diffusive transport of palladium in the bulk of iridium
functional: PBEsol
remark: the same calculation in r2SCAN missed its lab check
activation energy for diffusion (including any defect formation energy): 4.54 eV

diffusion of Hf along the fcc Cu Σ5 (210)[001] symmetric tilt GB
functional: r²SCAN
remark: this method missed its lab check
total activation energy for diffusion along [001]: 1.67 eV
total activation energy for diffusion along [1-20]: 2.00 eV
activation energy difference relative to bulk diffusion, along the easiest direction: 0.03 eV
segregation-corrected activation energy difference, Qgb + E_seg − Q_bulk (easiest direction): -1.19 eV